1. SrTaNO2 (space group Pmc21), +2% uniaxial strain along [010]: TPSS hole mass (harmonic mean over directions) 0.670 m_e, median energy of the optical transitions 5.682 eV, energy relative to the unstrained cell 3.668 meV/atom, uniaxial stress, positive in tension 4.483 GPa
2. CsRbNaAs (space group P63mc), at 2 GPa: DD-r2SCANH calculated smallest direct gap 1.461 eV